First-principles data

Calculations on one He atom in porous OSG (SiCOH) network of composition Si₂₇C₁₈O₄₅H₅₄ with three Si atoms for every two methyl groups (lowest-energy site in one cell, centered 2.72 Å from the nearest atom of the pristine glass, shortest contact He–H 2.75 Å) with PBE0-D3(BJ) on r2SCAN+rVV10 geometries (remark: not checked against measurements; the glass is a bond-switching model) yield a solution energy (relative to the free gas, negative if bound) of -0.04 eV.

Calculations on an O vacancy near the interface of orthorhombic Hf0.5Zr0.5O2(100) on amorphous SiO2 (3.0 Å into the orthorhombic Hf0.5Zr0.5O2 from interface 1, at a site bonded to 2 Hf + 2 Zr) with HSE06 (remark: one site in one model) yield a total spin magnetic moment (q = -1) of 1 μB, a shortest distance between neighbouring atoms across the vacancy, Zr-Hf, charge state -1 of 3.42 Å and a peak single-atom spin from Hirshfeld population analysis, on Zr, in the -1 charge state of 0.52 μB.

Calculations on Si-site Ga in 3C-SiC (most stable geometry for each charge state) with DD-r2SCAN (remark: not checked against measurements) yield a principal value of the isotropic elastic dipole tensor, P, for q = -1 and E_F = E_VBM (positive = expansive) of 6.6 eV.

With r2SCAN+rVV10//rev-vdW-DF2, we obtain for HBr on Al/Sc-terminated Al₃Sc(111) (remark: the same calculation in rev-vdW-DF2 missed its lab check; some starts fell apart, so it may be short-lived) an E_ads (negative if bound) of -0.42 eV.

Calculations on the gas-phase dissociation MoMe(CO)3⁻ → Mo(CO)3⁻ + CH3 with ωB97M-V//ωB97X-D3(BJ) (remark: not checked against measurements; unsure, as CCSD(T) disagrees) yield an energy change on dissociation at 0 K of 3.33 eV.

Calculations on the fluorine-on-oxygen substitutional defect in amorphous indium-gallium-zinc oxide (In:Ga:Zn molar ratio of 5:1:3) (E_F at the CBM, chemical potentials referenced to ½F₂ and ½O₂) with HSE06 (relaxed in HSE06) (remark: a learned potential made the glass; not checked against measurements; some sites trap no further electrons) yield a σ of the defect formation energy E^f over all sampled sites for q = +1 of 0.45 eV.

Calculations on an O atom (bonded to 1 In and 3 Zn at 1.96 to 2.20 Å) in amorphous ternary oxide containing indium and zinc in a mole ratio of 1 to 5 (quenched sample no. 2, free of defects) with HSE06 on r2SCAN geometries (remark: such values missed their lab check; a learned potential made the glass) yield a ¹⁷O quadrupolar coupling constant C_Q of -2.00 MHz.

Calculations on a vacancy of Ga in zinc-blende GaAs (F-43m) (charge -1, spin 1, about C3v symmetry, nucleus: Ga with 4 As at 2.46 to 2.48 Å, 2.46 Å from the atom with the most spin, mean of 6 alike) with PBEsol on HSE06 geometries (remark: probably depends on the cell's size; the isotropic part lacks core polarization) yield an A_iso(⁶⁹Ga) of 2.11 MHz and a ⁶⁹Ga anisotropic hyperfine parameter b (A∥ = a + 2b) of 3.18 MHz.

With r2SCAN+SOC + Boltzmann transport with a constant mean free path, we obtain for HfWSi (Pnma) (r2SCAN structure, axes b < a < c) (remark: the same calculation in r2SCAN missed its lab check) a 295 K Hall concentration (unsigned, from the mean Hall coefficient) of 9.96 ×10²² cm⁻³ and a μ_H/λ at 295 K (mean free path λ in nm) of 0.239 cm² V⁻¹ s⁻¹.

Calculations on Si:HfO₂, tetragonal P42/nmc, 3.12% cation-site substitution with 3.12% O-site vacancies that are not charge-compensated (fully relaxed Hf₃₁SiO₆₂ supercell, one special quasi-random structure) with LDA (remark: the same calculation in r2SCAN+rVV10 missed its lab check) yield an energy referenced to the polar Pca21 structure of 28.0 meV per formula unit.

Calculations on the reaction 5 Al(CH3)3(g) + TiF4(g) → TiAl(s) + 4 Al(CH3)2F(g) + 7 CH3(g) with ωB97M-V with measured sublimation enthalpies and rev-vdW-DF2's formation energy of the solid (remark: this method missed its lab check) yield a ΔH_rxn(298 K) of 10.54 eV.

With HSE06, we obtain for O_i defect in amorphous In-Ga-Zn oxide, cation ratio In:Ga:Zn = 3:1:1 (peroxide site, distances for charge 0: r(In–O_a) = 2.11, 2.11 Å, r(Zn–O_b) = 2.06 Å, r(In–O_b) = 2.15 Å) (remark: a learned potential made the glass; not checked against measurements, and a related check on crystals missed; a single hole may be bound too weakly; one site in one model; a lower form of another sort isn't counted) an effective U parameter (correlation energy) of -1.41 eV.

Calculations on the etch step (*Ge)SiCl3 → *GeCl + SiCl2(g) (SiCl2 leaving; once the site has reacted with 2 Cl2) on Si₀.₅Ge₀.₅(100)-(2×1):Cl (one Cl per dimer atom) (at the Si that starts bonded to Cl at 2.07, Cl at 2.07, Cl at 2.08, Cl at 2.69 and Ge at 2.55 Å, whose 2.07 Å bond breaks, whose 2.55 Å bond breaks, 1.22 nm² cell) with rev-vdW-DF2//r2SCAN+rVV10 (remark: r2SCAN+rVV10 missed its lab check on barriers; includes the strain of a crowded layer; one random arrangement of the alloy; other bonds change too) yield an overall energy barrier (largest increase from any state to a subsequent one, including desorption) of 1.08 eV.

With rev-vdW-DF2, we obtain for the reaction AlH(EtCp)* → AlH* + (EtCp)* on Al/Co-terminated CoAl(110) (remark: this method missed its lab check; no saddle, and the path may rise further) a barrier along the proposed path, relative to the adsorbed reactant of 0.76 eV.

With PBEsol on r2SCAN geometries, we obtain for Si on N's site in Ti2N (P42/mnm) (remark: not checked against measurements) a defect formation energy of dissolved Si, chemical potentials set by bulk Si and N₂ of 5.59 eV.

With HSE06//r2SCAN+rVV10, we obtain for the removal of one surface atom as SiF4(g) on rearranged form of amorphous Si3N4 with F and NH, after replacing 2.6 N per nm² by 3 F each (1.16 nm² cell) (remark: not checked against measurements; a rebuilt layer, which a real surface needn't reach; an upper bound; one patch of a glass that a learned potential made) a ΔE_rem (minimum over sites found, any ligands supplied by the surface) of 2.91 eV.

With HSE06 ΔSCF, we obtain for an O atom (bonded to 1 Si at 1.62 Å and 1 Hf at 1.98 Å with an angle of 139°; bonded to the added Hf; 2.4 Å into the amorphous SiO2 from the interface) at interstitial Hf (charge 0; 1.1 Å into the amorphous SiO2 from the interface) in a stack of m-HfO₂(001) on a-SiO₂ (remark: atoms' shifts narrowly missed their lab check; one small model of the interface; includes a wider rearrangement of the stack; atoms move off their sites; includes this model's interface dipole) an O 1s core-electron binding energy (CEBE) minus its mean inside the monoclinic HfO₂ without the defect of 0.03 eV.

Calculations on rutile TiO₂ with 1 Ti replaced by Y and 1 O by F in a supercell of 16 formula units (most stable configuration found, cell and ions fully relaxed, Cm symmetry, ideal rutile axes (a ≤ b)) with r2SCAN+rVV10 (remark: not checked against measurements; the rutile cell can't hold a distortion that may lower it; functionals disagree on how polar it is; undoped rutile TiO2 comes out much too soft; includes local shifts around the defects) yield a polar displacement parallel to a averaged over titanium sites of 0.020 Å, a b component of the average Ti polar displacement of 0.020 Å and a mean Ti polar displacement along the c axis of 0.005 Å.

With r2SCAN+rVV10 on rescaled r2SCAN geometries, we obtain for one O atom captured by the Al monovacancy in Ti₂AlC (P6₃/mmc) (O at a site neighboring 3 Ti) (remark: not checked against measurements) an interstitial O–vacancy binding energy without zero-point correction (positive = attractive) of 0.54 eV and an O–vacancy binding energy (relative to interstitial O, positive for attraction, with r2SCAN ZPE correction) of 0.54 eV.

With r²SCAN, we obtain for an O atom (neighbours Ga at 1.88 Å (which has 4 O), In at 2.06 Å (5 O), In at 2.10 Å (5 O); 2.52 Å from the defect) at an O vacancy holding one H (charge -1; as H on metal; the missing O was bonded to 1 In, 1 Ga and 1 Zn; nearest metals In at 1.9 Å, Ga at 2.1 Å, Zn at 2.1 Å, Ga at 2.8 Å and Ga at 3.2 Å) in amorphous InGaZnO4 (remark: not checked against measurements; a learned potential made the glass; it may ionize in a larger cell; metals trap two of the electrons, and in HSE06 such forms are almost never as stable as charge +1; without the cell's charged background, about 0.2 eV higher per unit of positive charge; with the core hole its sign may differ) a ΔE_B(O 1s, initial state) with respect to the pristine-film O average of 0.03 eV and an initial-state O 1s core-level binding energy shift relative to the same atom in the defect-free structure of -0.59 eV.

With r2SCAN+rVV10//rev-vdW-DF2, we obtain for *SiF₃N(CH₃)₂ → *SiF₂N(CH₃)₂ + *F on C54-TiSi₂(111) (Si-terminated) (remark: not checked against measurements) a Δ_rE for separately adsorbed species of -0.27 eV.

With r2SCAN+rVV10//rev-vdW-DF2, we obtain for CH₂CHCHC/Mo₃Si(110) (Si-terminated) (remark: the same calculation in rev-vdW-DF2 missed its lab check) a formation energy with CH₄(g) and H₂(g) as reference states of 4.62 eV.

With PBEsol, we obtain for the Σ13 (510)[001] symmetric tilt grain boundary in diamond-cubic C (remark: not checked against measurements; a lower structure may exist) a GB energy of 3.941 J/m2.

With r2SCAN with HSE06 band edges, we obtain for Si at an interstitial site in cubic Y₂O₃ (best-case growth conditions for incorporation, μ_Si = 0 eV with the elemental standard state as zero) (remark: a lower state may be missing; not checked against measurements) an energy of formation for net charge +2 with the electron chemical potential at the VBM of -3.90 eV, an energy of formation for net charge +1 with the electron chemical potential at the VBM of 0.57 eV, an energy of formation for net charge 0 with the electron chemical potential at the VBM of 4.52 eV, an energy of formation for net charge -1 with the electron chemical potential at the VBM of 9.32 eV and an energy of formation for net charge -2 with the electron chemical potential at the VBM of 14.15 eV.

Calculations on gaseous MoH2 (name: molybdenum dihydride) with ωB97M-V//ωB97X-D3(BJ) (remark: not checked against measurements; spin-contaminated) yield an E(neutral) − E(anion) with both at the neutral equilibrium geometry of 0.40 eV.

With LAK + Boltzmann transport with a constant mean free path, we obtain for full-Heusler Au₂ScAl (r2SCAN-relaxed structure) (remark: not checked against measurements) a transverse ordinary magnetoresistance Δρ/ρ_0 (three-axis mean, B × mean free path = 100 T·nm) of 1.3 %, a transverse ordinary magnetoresistance Δρ/ρ_0 (three-axis mean, B × mean free path = 1000 T·nm) of 40 %, an orbital LMR at B × MFP = 100 T nm (mean of three axes) of 0.89 % and an orbital LMR at B × MFP = 1000 T nm (mean of three axes) of 11 %.

Calculations on an O atom (bonded to 4 In; 3.17 Å from the defect) at an O vacancy holding two H (charge +2; as one H on metal and a hydroxyl; the missing O was bonded to 4 In; nearest metals In at 2.0 Å, In at 2.1 Å, In at 2.7 Å, In at 2.8 Å and In at 3.8 Å) in In₂O₃ in the amorphous state with LAK on r2SCAN geometries (remark: such values missed their lab check; a learned potential made the glass) yield a ¹⁷O quadrupolar coupling constant C_Q of 1.58 MHz.

Calculations on B1-phase ZnO with Cd occupying 33.3% of cation sites (fully relaxed Zn₃₂Cd₁₆O₄₈ supercell, one special quasi-random structure) with r²SCAN (remark: not checked against measurements) yield an a-axis length of 4.435 Å.

Calculations on Zr(NMe2)4 adsorbed on Si(100)-(2×1), with one Cl on each dimer atom (coverage 0.85 × 10¹⁴ cm⁻², molecular state) with r2SCAN+rVV10 (remark: not checked against measurements; the gap nearly closes, so it's sensitive to the cell and method; at best metastable, as a reacted form is lower in r2SCAN+rVV10) yield an adsorption energy E_ads (negative = exothermic) of -0.63 eV.

With ωB97M-V//PBE0-D3(BJ), we obtain for the gas-phase reaction Ti(NMe2)3(SH) → Ti(NMe2)3 + SH (remark: not checked against measurements; unsure, as CCSD(T) disagrees) a bond dissociation enthalpy at 298 K of 344.2 kJ mol⁻¹, a ΔG_rxn at 298 K and 1 bar of 300 kJ mol⁻¹, a ΔG_rxn at 500 K and 1 bar of 271 kJ mol⁻¹ and a ΔG_rxn at 700 K and 1 bar of 241 kJ mol⁻¹.

Calculations on a Pca2_1 HfO₂ (001) slab in vacuum (6 cation layers) (polar axis c, with 2 × (O added as a peroxide) on each face per 26 Å² cell, faces named by its polarization as cut) with HSE06 on r2SCAN+rVV10 geometries (remark: not checked against measurements; the film left that phase as it relaxed, and what it became depends on the search) yield a slab energy in excess of the bulk crystal and free O₂ at 0 K, divided by the total area of both surfaces of 1.979 J/m2, a ΔE vs. bulk m-phase (P21/c) and free O₂ at 0 K of 611.7 meV per cation and an E_vac(P+ face) − E_vac(P− face) of 0.00 eV.

With HSE06, we obtain for C at an interstitial site in m-ZrO₂ (most stable geometry for each charge state) (remark: not checked against measurements) a lowest eigenvalue of the elastic dipole tensor in charge state +2, with the Fermi level at the VBM (positive for lattice expansion) of 4.9 eV, a median eigenvalue of P_ij for q = +2 and E_F = E_v (positive = lattice expansion) of 9.0 eV and a maximum eigenvalue of the elastic dipole tensor P_ij for q = +2 and E_F = E_VBM (positive = expansive) of 12.7 eV.